Computed values

InCl [Cmcm] / HSE06@PBE / calculated bandgap energy 1.7 eV
rutile-type MgF2 (001) surface, thickness t = 7.7 Å / HSE06@PBE / calculated bandgap energy 8.1 eV; vs experimental value: bulk MgF2 (P42/mnm): band gap 12.2 eV